GGA-PBEsol run on ZnPbHg2S2Te2 (P3m1), 1 + 1 superlattice finished: calculated Eg = 0.00 eV
rev-vdW-DF2 run on WTe2 (tungsten ditelluride), nanosheet, 180°-twisted bilayer with Te in the hollow position finished: VBM depth below vacuum = 4.92 eV
DFT-LDA run on FePtPdNi (Pmmm) finished: calculated Eg = 0.00 eV
GGA-PBE run on PtNiSi2 (Pmn21) (remark: doubtful: it includes the strain energy of another functional's geometry) finished: E_form = -0.54 eV/atom
GGA-PBEsol run on CuPt (P4/mmm), superlattice, 1/1 stacking finished: cell volume per atom = 13.2 Å3/atom
rev-vdW-DF2 run on C, sheet, two layers, parallel, C over a hollow (remark: doubtful) finished: electron work function = 4.44 eV
RPBE run on In2AlGaP2As2 (Pm), 1 + 1 superlattice finished: me* = 0.05 m_e
r2SCAN+D3(BJ) run on Sb2SeTe2, nanosheet, 2L, θ = 180°, Te atop Sb (remark: doubtful) finished: electron affinity χ = 4.86 eV
GGA-PBEsol run on ordered Mo0.5W0.5B2 (P-6m2), superlattice, 2/2 stacking finished: calculated Eg = 0.00 eV
GGA-PBEsol run on ScInO3 (P63/mmc) finished: cell volume per atom = 12.8 Å3/atom
GGA-PBE run on TaS2, sheet, two layers, turned 180°, S over Ta finished: mean density of states in a window of roughly ±0.2 eV centred on EF = 0.744 states/eV per atom
DFT-LDA run on MoVS2Te2 (P3m1) finished: mean density of states in a window of roughly ±0.4 eV centred on EF = 0.419 states/eV per atom, spin polarization near the Fermi level = -18.04 %, largest atomic spin magnetic moment = 0.525 μ_B
rev-vdW-DF2 run on GeBrI, nanosheet, 2L, θ = 180°, I atop Br finished: a = 4.124 Å, mean nearest-neighbor separation = 2.898 Å, thickness between the outermost atoms = 10.68 Å, spacing d between monolayer centers in the bilayer = 7.293 Å
HSE run on CaBrCl (calcium bromide chloride) (F-43m), superlattice, 1/1 stacking finished: calculated Eg = 5.65 eV
GGA-PBE run on ordered SrPd2AsSb0.5P0.5 (P4mm), superlattice, 2/2 stacking finished: mean density of states in a window of roughly ±0.4 eV centred on EF = 0.428 states/eV per atom
PBE+D3(BJ) run on PtSSe, sheet finished: E_form = -0.25 eV/atom
PBEsol+D3(BJ) run on Bi2S3, sheet, two layers, turned 180°, S over Bi finished: VBM depth below vacuum = 5.85 eV
PET-OMat-S (machine-learned potential) run on PtAg4 (R-3m) finished: E_form = -0.02 eV/atom
DFT-LDA run on ordered Hf0.5Zr0.5SnS2Se2 (P3m1), superlattice, 1/1 stacking (remark: doubtful: it includes the strain energy of another functional's geometry) finished: E_form = -1.07 eV/atom
rev-vdW-DF2 run on WS2 (tungsten disulfide), nanosheet finished: electron affinity χ = 4.01 eV
HSE06@PBE run on InGaSSe, sheet finished: calculated Eg = 2.19 eV
GGA-PBEsol run on ordered GaP0.5Sb0.25As0.25 (Cm), superlattice, 1/1 stacking finished: E_form = -0.25 eV/atom
HSE06@PBE run on InS (indium monosulfide), nanosheet, bilayer, parallel stacking, S over S finished: calculated Eg = 2.31 eV
PW91 run on Ca4P2O (I4/mmm) (remark: doubtful: it includes the strain energy of another functional's geometry) finished: E_form = -1.81 eV/atom
SevenNet-l3i5 (machine-learned potential) run on Mn2Ni2SeSTe2 (P3m1), 1 + 1 superlattice (remark: doubtful: it relaxed to a cell whose proportions differ from the given one's by over 8%) finished: cell volume per atom = 17.9 Å3/atom
PBE+D3(BJ) run on Ge2P2Te, nanosheet, 180°-twisted bilayer, P-on-P stacking finished: electron work function = 4.84 eV
GGA-PBE run on HfZrAlAsTe2 (Pmm2), superlattice, 1/1 stacking finished: cell volume per atom = 23.1 Å3/atom
r²SCAN run on GaSb (gallium antimonide), nanosheet, bilayer, parallel stacking, Sb over Sb finished: mean density of states in a window of roughly ±0.2 eV centred on EF = 0.389 states/eV per atom
SevenNet-0 (machine-learned potential) run on FeCoPt3PdNi2 (Pmm2), 1 + 1 superlattice finished: bulk modulus = 193 GPa
DFT-LDA run on WSSe, nanosheet, 2L, parallel, top-layer S over bottom-layer Se (remark: doubtful) finished: electron affinity χ = 3.59 eV
PET-MAD-S 1.6 (machine-learned potential) run on InGaSbBi (R3m), 1 + 1 superlattice finished: cell volume per atom = 33.7 Å3/atom
WC run on GaBP2 (P3m1) (remark: doubtful: the gap is so narrow that the bands may be inverted) finished: reciprocal of the direction-averaged inverse hole effective mass = 0.320 m_e